Sc4FeAl3 (P4/mmm) by r2SCAN => formation energy from the elements -0.36 eV/atom